DFT results

formula	system	theory	remark	summed infrared intensity of their stretches (before the step, field normal to the surface) [km/mol]
Si(110) surface with all other sites capped by H	those unreacted Si-H bonds that were held in place (6 per cell) around the step SiCl4(g) → SiCl3* + Cl* (at two bonded surface atoms (bare Si and bare Si)), 1.3 nm² cell	finite-field PBEsol	not checked against measurements; each bond is taken as a local mode	44